First-principles data

[r²SCAN with hybrid band edges] amorphous Sc0.6Ge0.4O1.7 on 4H-SiC (remark: a learned potential made the glass; this method failed a lab check: barrier for electrons): electron barrier = 0.598 eV
[r²SCAN+rVV10 with HSE06 band edges] Fe(110) on ZnTiO3(0001) (ilmenite structure): electron barrier = 1.41 eV